{"formula": "amorphous Ga2O3", "case": "Ga atom (bonded to 5 O; 3.34 Å from the defect) at an O vacancy holding two H (charge +2; as one H on metal and a hydroxyl; the missing O was bonded to 3 Ga; nearest metals Ga at 1.9 Å, Ga at 2.3 Å, Ga at 2.5 Å, Ga at 2.7 Å and Ga at 2.9 Å)", "xc": "DFT-r2SCAN", "remark": "not checked against measurements; a learned potential made the glass; without the cell's charged background, about 0.2 eV higher per unit of positive charge; with the core hole its sign may differ", "initial-state Ga 1s binding-energy shift (relative to its element's mean in the defect-free film) [eV]": -0.01, "initial-state Ga 1s binding-energy shift (relative to the same atom without the defect) [eV]": 0.03}
{"formula": "amorphous Ga-Zn oxide (Ga:Zn = 5:1)", "case": "Ga atom (bonded to 4 O; 3.94 Å from the defect) at an O vacancy (charge +2; the missing O was bonded to 3 Ga; nearest metals Ga at 1.9 Å, Ga at 2.2 Å, Ga at 2.3 Å, Ga at 3.0 Å and Ga at 3.5 Å)", "xc": "DFT-r2SCAN", "remark": "not checked against measurements; a learned potential made the glass; without the cell's charged background, about 0.2 eV higher per unit of positive charge; with the core hole its sign may differ", "initial-state Ga 1s binding-energy shift (relative to its element's mean in the defect-free film) [eV]": -0.09, "initial-state Ga 1s binding-energy shift (relative to the same atom without the defect) [eV]": -0.09}
{"formula": "amorphous oxide of In and Ga in the atomic ratio 1:5", "case": "Ga atom (bonded to 4 O; 3.77 Å from the defect) at an O vacancy holding one H (charge -1; as H on metal; the missing O was bonded to 3 Ga; nearest metals Ga at 1.8 Å, Ga at 1.8 Å, Ga at 2.0 Å, Ga at 3.3 Å and Ga at 3.6 Å)", "xc": "DFT-r2SCAN", "remark": "not checked against measurements; a learned potential made the glass; metals trap two of the electrons, and in HSE06 such forms are almost never as stable as charge +1; without the cell's charged background, about 0.2 eV higher per unit of positive charge; with the core hole its sign may differ", "initial-state Ga 1s binding-energy shift (relative to its element's mean in the defect-free film) [eV]": 0.30, "initial-state Ga 1s binding-energy shift (relative to the same atom without the defect) [eV]": -0.03}
{"formula": "amorphous oxide with a metal composition of In:Ga:Zn = 2:3:1", "case": "Ga atom (bonded to 4 O; 2.77 Å from the defect) at interstitial H (charge -1; as a hydroxyl; nearest metals Ga at 2.4 Å, Ga at 2.5 Å, In at 2.6 Å, Ga at 2.8 Å and In at 3.2 Å)", "xc": "DFT-r2SCAN", "remark": "not checked against measurements; a learned potential made the glass; the structure isn't a minimum in HSE06; metals trap two of the electrons, and in HSE06 such forms are almost never as stable as charge +1; without the cell's charged background, about 0.2 eV higher per unit of positive charge; with the core hole its sign may differ", "initial-state Ga 1s binding-energy shift (relative to its element's mean in the defect-free film) [eV]": -0.55, "initial-state Ga 1s binding-energy shift (relative to the same atom without the defect) [eV]": -0.53}
{"formula": "amorphous InGaZnO4 (a-InGaZnO4)", "case": "Ga atom (bonded to 4 O; 2.96 Å from the defect) at an O vacancy with one H 3.5 Å away (charge -1; as H on metal; the missing O was bonded to 3 In and 1 Ga; the metals nearest to the vacant site are In at 1.6 Å, In at 1.8 Å, In at 2.2 Å, Zn at 3.5 Å and Ga at 3.6 Å)", "xc": "DFT-r2SCAN", "remark": "not checked against measurements; a learned potential made the glass; metals trap two of the electrons, and in HSE06 such forms are almost never as stable as charge +1; without the cell's charged background, about 0.2 eV higher per unit of positive charge; with the core hole its sign may differ", "initial-state Ga 1s binding-energy shift (relative to its element's mean in the defect-free film) [eV]": -0.28, "initial-state Ga 1s binding-energy shift (relative to the same atom without the defect) [eV]": -0.10}
{"formula": "amorphous oxide of In and Ga in the atomic ratio 2:1", "case": "Ga atom (bonded to 4 O; 2.79 Å from the defect) at an O vacancy (charge +2; the missing O was bonded to 1 In and 2 Ga; nearest metals Ga at 2.1 Å, In at 2.2 Å, Ga at 2.6 Å, Ga at 2.8 Å and In at 3.6 Å)", "xc": "DFT-r2SCAN", "remark": "not checked against measurements; a learned potential made the glass; includes a lasting rearrangement of the glass; without the cell's charged background, about 0.2 eV higher per unit of positive charge; with the core hole its sign may differ", "initial-state Ga 1s binding-energy shift (relative to its element's mean in the defect-free film) [eV]": -0.03, "initial-state Ga 1s binding-energy shift (relative to the same atom without the defect) [eV]": -0.12}
{"formula": "amorphous oxide of Ga and Zn in the atomic ratio 2:1", "case": "Ga atom (bonded to 4 O; 1.71 Å from the defect) at an O vacancy (charge +2; the missing O was bonded to 3 Ga; nearest metals Ga at 1.7 Å, Ga at 1.9 Å, Ga at 2.5 Å, Ga at 3.3 Å and Zn at 3.3 Å)", "xc": "DFT-r2SCAN", "remark": "not checked against measurements; a learned potential made the glass; includes a lasting rearrangement of the glass; without the cell's charged background, about 0.2 eV higher per unit of positive charge; with the core hole its sign may differ", "initial-state Ga 1s binding-energy shift (relative to its element's mean in the defect-free film) [eV]": 0.08, "initial-state Ga 1s binding-energy shift (relative to the same atom without the defect) [eV]": 0.21}
{"formula": "amorphous oxide of Ga and Zn in the atomic ratio 1:5", "case": "Ga atom (bonded to 4 O; 2.94 Å from the defect) at an O vacancy (charge +2; the missing O was bonded to 4 Zn; nearest metals Zn at 1.9 Å, Zn at 2.0 Å, Zn at 2.3 Å, Zn at 2.4 Å and Ga at 2.9 Å)", "xc": "DFT-r2SCAN", "remark": "not checked against measurements; a learned potential made the glass; without the cell's charged background, about 0.2 eV higher per unit of positive charge; with the core hole its sign may differ", "initial-state Ga 1s binding-energy shift (relative to its element's mean in the defect-free film) [eV]": -0.42, "initial-state Ga 1s binding-energy shift (relative to the same atom without the defect) [eV]": -0.08}
{"formula": "amorphous oxide with a metal composition of In:Ga:Zn = 1:4:1", "case": "Ga atom (bonded to 4 O; 3.98 Å from the defect) at interstitial H (charge +1; as a hydroxyl; nearest metals Zn at 2.5 Å, Ga at 2.5 Å, Ga at 2.6 Å, Zn at 2.6 Å and Ga at 2.7 Å)", "xc": "DFT-r2SCAN", "remark": "not checked against measurements; a learned potential made the glass; without the cell's charged background, about 0.2 eV higher per unit of positive charge; with the core hole its sign may differ", "initial-state Ga 1s binding-energy shift (relative to its element's mean in the defect-free film) [eV]": 0.41, "initial-state Ga 1s binding-energy shift (relative to the same atom without the defect) [eV]": 0.14}
{"formula": "amorphous oxide of In and Ga in the atomic ratio 1:2", "case": "Ga atom (bonded to 5 O; 2.83 Å from the defect) at an O vacancy (charge 0; the missing O was bonded to 1 In and 2 Ga; nearest metals Ga at 1.2 Å, In at 2.2 Å, Ga at 2.6 Å, Ga at 2.8 Å and Ga at 3.5 Å)", "xc": "DFT-r2SCAN", "remark": "not checked against measurements; a learned potential made the glass; with the core hole its sign may differ", "initial-state Ga 1s binding-energy shift (relative to its element's mean in the defect-free film) [eV]": -0.37, "initial-state Ga 1s binding-energy shift (relative to the same atom without the defect) [eV]": -0.05}
{"formula": "amorphous oxide of Ga and Zn in the atomic ratio 1:1", "case": "Ga atom (bonded to 5 O; 3.26 Å from the defect) at interstitial H (charge -1; as H on metal; nearest metals Zn at 1.7 Å, Zn at 1.7 Å, Zn at 3.2 Å, Ga at 3.3 Å and Ga at 3.3 Å)", "xc": "DFT-r2SCAN", "remark": "not checked against measurements; a learned potential made the glass; usually not the lowest form at this charge; without the cell's charged background, about 0.2 eV higher per unit of positive charge; with the core hole its sign may differ", "initial-state Ga 1s binding-energy shift (relative to its element's mean in the defect-free film) [eV]": 0.16, "initial-state Ga 1s binding-energy shift (relative to the same atom without the defect) [eV]": 0.15}